C (carbon) (Fd-3m), substitutional Mg atom by HSE06 -> distance from the Mg atom to its nearest neighbour, C (charge -2) 1.82 Å, displacement of the Mg atom from the lattice site (charge -2) 0.01 Å